Simulation summary

With ωB97M-V/SMD//B3LYP-D4 with 12 explicit outer waters, we obtain for the reaction [VOF4(H2O)]²⁻ + F⁻ ⇌ [VOF5]³⁻ + H2O in aqueous solution (remark: this method missed its lab check; the method's mean absolute error on like measurements is 1.8 log units) a base-10 logarithm of the binding constant K at 25 °C of -3.3 and a standard Gibbs free energy change for the reaction at 25 °C of 18.9 kJ/mol. Calculations on the In2S3 analogue of monolayer α-In2Se3 (uniform polarization reversal at fixed lattice, starting with the fourfold metal below and sixfold above, s is the path length over all atoms) with r2SCAN+rVV10 (remark: not checked against measurements) yield an energy relative to the start at s = 5.43 Å of 0 meV per 5-atom cell. With LAK on r2SCAN geometries, we obtain for a Ga atom (bonded to 6 O; 3.47 Å from the defect) at interstitial H (charge -1; as H on metal; nearest metals In at 1.9 Å, Ga at 2.4 Å, In at 2.6 Å, Ga at 2.9 Å and In at 3.0 Å) in a-In-Ga-O (cation ratio In:Ga = 2:1) (remark: such values missed their lab check; a learned potential made the glass; usually not the lowest form at this charge) a ⁷¹Ga quadrupolar coupling constant C_Q of 16.8 MHz. Calculations on one Ru atom on substrate-free monolayer 1H-MoS2 with a Mo-centred vacancy complex that includes all six S neighbours, three from each face with RPBE on r2SCAN+rVV10 geometries (remark: the same calculation in r2SCAN+rVV10 missed its lab check; includes a lasting relaxation of the sheet; the empty opening is metastable) yield a binding energy at the global-minimum site with respect to the free atom, positive if bound of 6.59 eV and an energy at the most stable site relative to an adatom on the pristine sheet of -4.33 eV.